Computed values

UMn2N (P4/nmm)
functional: r2SCAN+rVV10
cell volume per atom: 15 Å³ per atom

Bi₂NiMnO₆ (P2₁/c)
functional: r2SCAN+U
cell volume per atom: 12 Å³ per atom

Na₂BiO₂Cl (P2/c)
functional: HSE06+D3
cell volume per atom: 18 Å³ per atom

Na₂Li₃AuS₃ (C2/m)
functional: r2SCAN
cell volume per atom: 19 Å³ per atom

MnRhPtSn (I4̄m2)
functional: r2SCAN
cell volume per atom: 16 Å³ per atom

SrLa₂Se₄ (P2/m)
functional: HSEsol
cell volume per atom: 33 Å³ per atom

LiB₃CO₃ (C2)
functional: r2SCAN
cell volume per atom: 7 Å³ per atom

EuGaCl₃ (Cmcm)
functional: r2SCAN+rVV10
cell volume per atom: 27 Å³ per atom